Simulation summary

Calculations on the neutral Ge vacancy (next to 2 Ge and 2 Sn) in tin germanide (SnGe) (space group Cm, #8) (supercell size: 36 atoms) with SG4 yield a density of electronic states g(E) within roughly 0.4 eV on either side of the Fermi level of 0.242 states/eV per atom.

Calculations on the neutral Mg vacancy (next to 2 Ga and 10 Mg) in Mg14CrGa intermetallic (space group P-6m2, #187) (supercell size: 32 atoms) with DFT (r2SCAN) yield a density of electronic states g(E) within roughly 0.4 eV on either side of the Fermi level of 0.371 states/eV per atom, a DOS spin polarization near EF of -4.99 % and a highest spin moment of any atom of 4.211 μ_B.

With TASK, we obtain for platinum palladium arsenide (PtPd8As2) (space group P-1, #2) a density of electronic states g(E) within roughly 0.4 eV on either side of the Fermi level of 0.605 states/eV per atom.

With r²SCAN+rVV10, we obtain for a neutral Cu antisite on the Ti site in Ti2CoCuAl4 intermetallic (space group R-3m, #166) (supercell size: 32 atoms) a density of electronic states g(E) within roughly 0.4 eV on either side of the Fermi level of 0.624 states/eV per atom.